First-principles data

| formula | symmetry | system | theory | remark | result |
|---|---|---|---|---|---|
| dried amorphous SiO2, with strained, exposed Si and 1.4 free OH per nm² | - | surface O atom (bonded to 2 Si, and to Hf of the adsorbate; 0.8 Å below the adsorbate-free surface's top heavy atom) beside intact adsorbed Hf(OMe)4, coverage 0.69 per nm² | HSE06 ΔSCF on r2SCAN+rVV10 geometries | its lab check passed, but had no case like this; one small patch, and a learned potential made the glass; the surface is metastable, as it has a lower form; at best metastable, as a reacted form is lower | O 1s core ionization energy (relative to the vacuum level of the surface with no adsorbate, calibrated using one experimental peak) 537.65 eV; oxygen 1s core-electron binding energy shift (ΔCEBE) from the same level in the substrate -0.51 eV |
| molecule of H2 occupying an interstice of a low-density amorphous InGaZnO4 network (mass density 5.24 g/cm³) | - | mean over sites beside voids | r2SCAN + transition-state theory | a learned potential made the glass; not checked against measurements | log10 of the hop frequency (s⁻¹) of H2 over its lowest migration barrier at 100 °C, q = 0 -1.7; log10 of the hop frequency (s⁻¹) of H2 over its lowest migration barrier at 250 °C, q = 0 2.1; log10 of the hop frequency (s⁻¹) of H2 over its lowest migration barrier at 400 °C, q = 0 4.1 |
| Mo (molybdenum) | No. 229 | randomly placed interstitial O atoms, 3.0 per 100 lattice sites | LDA on PBEsol geometries | - | density of states at the Fermi level 0.64 states/(eV atom) |
| N2* → 2 N* on NH-precovered Ru(0001) (5.9 NH/nm²) | - | 1.02 nm² cell | harmonic transition-state theory on optB88-vdW//rev-vdW-DF2 | the same calculation in rev-vdW-DF2 missed its lab check on clean surfaces' barriers; the barrier may be too high, as the path starts above the reactants' lowest state | log10(kf/s⁻¹) at 200 °C -9.2; log10(kf/s⁻¹) at 300 °C -5.5; log10(kf/s⁻¹) at 400 °C -2.9; 300 °C reverse rate constant per site at unit coverages, log10(k/s⁻¹) -9.2; log10 of the reactive sticking coefficient at 300 °C, neglecting site blocking by the layer -14.2 |
| Si(110) slab with one H adsorbed on each Si atom of the top layer | - | reaction Si-H* + PH3 → Si-PH2* + H2, 1.25 nm² cell | HSE06-D3(BJ)//r2SCAN+rVV10 | not checked against measurements | final-state energy with products adsorbed, relative to reactants at infinite separation -0.31 eV; reaction energy including product desorption, relative to the separated reactants -0.26 eV; ΔE_des (gaseous product) 0.05 eV |
| ferroelectric orthorhombic hafnia | - | N_i, with the pure elements as reservoirs | DFT-HSE06 | a lower state may be missing; not checked against measurements | charge-state -1 formation energy (EF at the VB maximum) 7.55 eV; charge-state -3 formation energy (EF at the VB maximum) 14.64 eV |